Computed values

compound; case; theory; remark; ΔEFS of an interstitial solute, bulk Ir site to Ir fracture surface (negative if bound) [eV]
B at the coincidence interface of Ir(111) with N-terminated WC-type TaN(0001); one solute atom per 1.02 nm², matched at 16:13 surface cells, rotated by 13.9°, TaN strained by 2.7% and 2.7%; DFT-r2SCAN; "not checked against measurements; an idealized interface, with no sites tried inside the TaN; the fracture surfaces are metastable"; -1.99